| Crystal | Symmetry | Case | Method | Remark | Calculated electronic band gap [eV] |
|---|---|---|---|---|---|
| VMo2RuCN | Imm2 | - | MVS | - | 0.00 |
| CsGaH4 (cesium gallium hydride) | Pnma | (100) face, 14.8 Å film | DFT-r2SCAN | doubtful: the cells may differ in a second way, such as a distortion that only some of them made, so their differences needn't come from the stated change | 5.09 |